Simulation summary

| crystal | space group | theory | result |
|---|---|---|---|
| Sr3Rh7P2 | R-3m, No. 166 | DFT (r2SCAN) | D(E_F) 0.66 per eV per atom |
| Co2AlSi | P4/mmm, No. 123 | DFT (r2SCAN) | bulk modulus B 219 GPa |